DFT results

| compound | symmetry | case | theory | result |
|---|---|---|---|---|
| Be$_{3}$S$_{4}$Te$_{2}$Zn$_{3}$ | P3m1 | - | PET-OMat-S (machine-learned potential) | formation energy per atom -0.68 eV/atom |
| AlBNP | C2/m | under 10 GPa | r2SCAN+rVV10 | maximum first-shell Al–neighbour separation r$_{max}$ 2.049 Å; ΔV/V$_{0}$ -7.543 % |